DFT results

Formula; Case; Theory; Remark; Core-level Co 2p3/2 binding-energy shift (relative to the substrate's own line) [eV]
bare Co(0001); "surface Co atom (bonded to 9 Co, and to 3 C of the adsorbate; 0.3 Å above the adsorbate-free surface's top heavy atom) beside intact adsorbed hexafluorobutadiene, coverage 1.19 per nm²"; RPBE ΔSCF on r2SCAN+rVV10 geometries; "its lab check passed, but had no case like this; about the mean of a spin-split line"; 0.13